First-principles data

We ran DFT (LDA) on a neutral vacant Mg site (Va_Mg) in MgSb4Te7 in No. 164 (48-atom cell, chemical potentials of the pure elements) (remark: doubtful: it includes the strain energy of another functional's geometry) and found that its formation enthalpy is 2.23 eV.